DFT results

monoclinic Zr2SnPtS8 [C2/m]; PBEsol (remark: doubtful: it includes the strain energy of another functional's geometry); ΔHf: -0.91 eV per atom
Mg2Cd2HgTe5 [C2]; WC (remark: doubtful: it includes the strain energy of another functional's geometry); ΔHf: -0.49 eV per atom
ZB GaAs; SCAN (remark: doubtful: it includes the strain energy of another functional's geometry); ΔHf: -0.36 eV per atom [experimental value: formation enthalpy = -71 kJ/mol, or -0.368 eV/atom (298 K)]
β-MoB; r2SCAN+rVV10 (remark: doubtful: it includes the strain energy of another functional's geometry); ΔHf: -0.52 eV per atom [experimental value: MoB (phase not stated): formation enthalpy = -88 kJ/mol, or -0.456 eV/atom]
cubic CsRbSnBr6 [F-43m]; PBE+D3(BJ) (remark: doubtful: it includes the strain energy of another functional's geometry); ΔHf: -1.63 eV per atom
GaAl2P2As [Cm]; PBE (remark: doubtful: it includes the strain energy of another functional's geometry); ΔHf: -0.50 eV per atom
monoclinic Si3Ge3N8 [Pm]; PBE; ΔHf: -0.55 eV per atom
tetragonal NiRu [P4/mmm]; AM05; ΔHf: 0.17 eV per atom
Sn3S2Se4, 2D form; PET-OMat-S (machine-learned potential); ΔHf: -0.35 eV per atom
orthorhombic PtGe2 [Pnnm]; LDA (remark: doubtful: it includes the strain energy of another functional's geometry); ΔHf: -0.38 eV per atom
rhombohedral Hg5S3Se2 [R3m]; PET-OMat-S (machine-learned potential); ΔHf: -0.15 eV per atom
trigonal TaZrN [P31m]; PBEsol; ΔHf: -1.24 eV per atom